orthorhombic W2IrAg (Pmm2), under an applied pressure of 4 GPa | BEEF-vdW | average volume per atom: 15.6 Å^3/atom
rhombohedral In2Ga3As4Sb (R3m) | r²SCAN | density ρ: 5.430 g/cm³ | ⟨d_NN⟩: 2.523 angstrom | unit-cell parameter a: 4.204 angstrom | c-axis lattice parameter: 51.57 angstrom | average As-site bond length (4 nearest neighbors): 2.567 angstrom
monoclinic CsKMgPb (P2_1/m) | PET-OMAD-S (machine-learned potential) | average volume per atom: 42.9 Å^3/atom
tetragonal Li2UO4 (I4/mmm) | sX-LDA | theoretical minimum direct energy gap: 3.984 eV